First-principles data

1. Mg2TiO4 (magnesium orthotitanate) (P4122): HSE06 theoretical energy band gap 5.23 eV
2. BaAg2SnS4 (P3121): HSE06 theoretical energy band gap 1.96 eV [experiment: BaAg2SnS4 (orthorhombic, I222): band gap 1.77 eV (single crystal)]